DFT results

crystal	case	functional	remark	⁷¹Ga quadrupole coupling constant (C_Q) [MHz]
amorphous InGaZnO4 of low density (5.24 g/cm³)	Ga atom (bonded to 4 O; 2.89 Å from the defect) at an O vacancy holding one H (charge +1; as H on metal; the missing O was bonded to 1 In, 1 Ga and 1 Zn; nearest metals Zn at 1.9 Å, In at 2.2 Å, Zn at 2.7 Å, Ga at 2.9 Å and In at 3.2 Å)	HSE06 on r2SCAN geometries	such values missed their lab check; a learned potential made the glass	27.4
amorphous Ga2O3	Ga atom (bonded to 5 O at 1.87 to 1.98 Å) (the higher in coupling of 2 such), defect-free, quenched sample 4	LAK on r2SCAN geometries	such values missed their lab check; a learned potential made the glass; the sign means little, as η is near 1	15.2
In-Ga-Zn oxide (amorphous, 2:1:1 metal atomic ratio)	Ga atom (bonded to 4 O at 1.81 to 1.92 Å) (the higher in coupling of 2 such), defect-free, melt-quenched sample 5	HSE06 on r2SCAN geometries	such values missed their lab check; a learned potential made the glass	15.2